Calculated properties

HSE06 hybrid DFT gives ZnPbS2 in P4/mmm (remark: doubtful: it includes the strain energy of another functional's geometry) a formation energy of -0.36 eV atom⁻¹.

AM05 predicts that Al2Ag6Ni3Ir in P3m1 (remark: doubtful: it includes the strain energy of another functional's geometry) has a formation energy of 0.11 eV atom⁻¹.